First-principles data

β-Si3N4(0001) with 6.0 surface NH2 and 6.0 surface NH species per square nanometre, reaction N-H* + VCl4 → N-VCl3* + HCl (first ligand exchange), surface supercell of 1.50 nm² | HSE06-D3(BJ)//r2SCAN+rVV10 with a ωB97M-V cluster correction (remark: not checked against measurements) | adsorption energy prior to reaction, negative for binding: -1.13 eV